formula  space group  case  method  remark  result
AlN  -  Be–Zr complex (Be_Al–Zr_Al), global-minimum configuration found for each charge state  HSE06 hybrid DFT  its two charges lie on unlike sites or axes; not checked against measurements  defect level E(+1/0) − E_v, hydrostatic strain with ΔV/V₀ = -1.5% 0.376 eV; defect level E(+1/0) − E_v, hydrostatic strain with ΔV/V₀ = +1.5% 0.504 eV; CTL (+1/0) referenced to the valence band edge, -2% in-plane biaxial strain on (001) 0.618 eV; CTL (+1/0) referenced to the valence band edge, +2% in-plane biaxial strain on (001) 0.228 eV; CTL (+1/0) from the valence band edge at -1% strain, [100] uniaxial loading, most favourable orientation 0.477 eV; CTL (+1/0) from the valence band edge at +1% strain, [100] uniaxial loading, most favourable orientation 0.402 eV
HfO2  Pca21  Sc on Hf's site next to interstitial H, in its lowest form at each charge  HSE06 hybrid DFT  not checked against measurements  defect level E(0/-2) − E_v, hydrostatic strain with ΔV/V₀ = -1.5% 4.321 eV; defect level E(0/-2) − E_v, hydrostatic strain with ΔV/V₀ = +1.5% 4.262 eV; CTL (0/-2) referenced to the valence band edge, -2% in-plane biaxial strain on (001) 4.265 eV; CTL (0/-2) referenced to the valence band edge, +2% in-plane biaxial strain on (001) 4.273 eV; ε(0/-2) − E_VBM under [100] uniaxial stress at -1% strain 4.259 eV; ε(0/-2) − E_VBM under [100] uniaxial stress at +1% strain 4.315 eV
bixbyite In2O3  -  Ga–F complex (Ga_In–F_i), global-minimum configuration found for each charge state  HSE06 hybrid DFT  the supercell may bias an open shell's anisotropy; not checked against measurements  defect level E(0/-1) − E_v, hydrostatic strain with ΔV/V₀ = -1.5% 1.165 eV; defect level E(0/-1) − E_v, hydrostatic strain with ΔV/V₀ = +1.5% 1.204 eV; E_v-referenced 0/-1 charge-state transition energy at -2% biaxial strain in the (001) plane, most favourable orientation 1.163 eV; E_v-referenced 0/-1 charge-state transition energy at +2% biaxial strain in the (001) plane, most favourable orientation 1.234 eV; CTL (0/-1) from the valence band edge at -1% strain, [110] uniaxial loading, most favourable orientation 1.184 eV; CTL (0/-1) from the valence band edge at +1% strain, [110] uniaxial loading, most favourable orientation 1.208 eV
zinc-blende CdTe  F-43m  F on Te's site next to a vacancy of Cd, in its lowest form at each charge  HSE06 hybrid DFT  not checked against measurements  defect level E(+1/-1) − E_v, hydrostatic strain with ΔV/V₀ = -1.5% 0.298 eV; defect level E(+1/-1) − E_v, hydrostatic strain with ΔV/V₀ = +1.5% 0.394 eV; E_v-referenced +1/-1 charge-state transition energy at -2% biaxial strain in the (001) plane, most favourable orientation 0.297 eV; E_v-referenced +1/-1 charge-state transition energy at +2% biaxial strain in the (001) plane, most favourable orientation 0.324 eV; CTL (+1/-1) from the valence band edge at -1% strain, [110] uniaxial loading, most favourable orientation 0.315 eV; CTL (+1/-1) from the valence band edge at +1% strain, [110] uniaxial loading, most favourable orientation 0.342 eV
sinoite (Si2N2O)  -  Bi replacing Si, global-minimum configuration found for each charge state  HSE06 hybrid DFT  the supercell may bias an open shell's anisotropy; not checked against measurements  defect level E(+1/0) − E_v, hydrostatic strain with ΔV/V₀ = -1.5% 1.962 eV; defect level E(+1/0) − E_v, hydrostatic strain with ΔV/V₀ = +1.5% 1.851 eV; CTL (+1/0) referenced to the valence band edge, -2% in-plane biaxial strain on (001) 2.136 eV; CTL (+1/0) referenced to the valence band edge, +2% in-plane biaxial strain on (001) 1.759 eV; ε(+1/0) − E_VBM under [100] uniaxial stress at -1% strain 1.981 eV; ε(+1/0) − E_VBM under [100] uniaxial stress at +1% strain 1.819 eV
wurtzite GaN  P63mc  B on Ga's site next to a vacancy of Ga, in its lowest form at each charge  HSE06 hybrid DFT  the spin is unsure; it may have changed its form; not checked against measurements  defect level E(0/-1) − E_v, hydrostatic strain with ΔV/V₀ = -1.5% 1.427 eV; CTL (0/-1) referenced to the valence band edge, -2% in-plane biaxial strain on (001) 1.332 eV; CTL (0/-1) from the valence band edge at -1% strain, [100] uniaxial loading, most favourable orientation 1.378 eV
4H-SiC  -  O–S complex (O_C–S_C), global-minimum configuration found for each charge state  HSE06 hybrid DFT  its two charges lie on unlike sites or axes; not checked against measurements  defect level E(+1/0) − E_v, hydrostatic strain with ΔV/V₀ = -1.5% 2.995 eV; defect level E(+1/0) − E_v, hydrostatic strain with ΔV/V₀ = +1.5% 2.860 eV; CTL (+1/0) from the valence band edge at -1% strain, [100] uniaxial loading, most favourable orientation 2.940 eV; CTL (+1/0) from the valence band edge at +1% strain, [100] uniaxial loading, most favourable orientation 2.882 eV
zinc-blende InP  F-43m  Se on P's site next to interstitial H, in its lowest form at each charge  HSE06 hybrid DFT  the pair may not be bound  defect level E(+2/0) − E_v, hydrostatic strain with ΔV/V₀ = -1.5% 0.774 eV; defect level E(+2/0) − E_v, hydrostatic strain with ΔV/V₀ = +1.5% 0.862 eV; E_v-referenced +2/0 charge-state transition energy at -2% biaxial strain in the (001) plane, most favourable orientation 0.709 eV; E_v-referenced +2/0 charge-state transition energy at +2% biaxial strain in the (001) plane, most favourable orientation 0.759 eV; CTL (+2/0) from the valence band edge at -1% strain, [110] uniaxial loading, most favourable orientation 0.759 eV; CTL (+2/0) from the valence band edge at +1% strain, [110] uniaxial loading, most favourable orientation 0.808 eV